Computed values

HSE06 hybrid DFT run on coherent Si0.5Ge0.5/Si(001) heterostructure with Si0.5Ge0.5 strained to the substrate, Si atom (bonded to 3 Si at 2.36 to 2.60 Å and 1 Ge at 2.41 Å; 2.1 Å from the defect's centre; 0.5 Å into the Si from the interface) at a Ge vacancy (charge -2; 0.7 Å into the Si0.5Ge0.5 from the interface) in a stack (remark: one small model of the interface) finished: intrinsic-atomic-orbital (IAO) charge of Si (ground state) = -0.06 e
HSE06 hybrid DFT run on HfO2/SiO2 on Si0.75Ge0.25(001) strained to Si, Si atom (bonded to 1 O at 1.61 Å, 1 Br at 2.23 Å and 2 Ge at 2.36 to 2.37 Å; bonded to the added Br; 0.4 Å into the Si0.75Ge0.25 from the Si0.75Ge0.25/SiO2 interface at the channel's lower face) at a Si dangling bond (backed by two Ge and one O) with added Br (charge 0; 0.6 Å into the amorphous SiO2 from the Si0.75Ge0.25/SiO2 interface at the channel's lower face) in a stack (remark: one small model of the interface; the alloy is an ordered stand-in) finished: intrinsic-atomic-orbital (IAO) charge of Si (ground state) = 0.82 e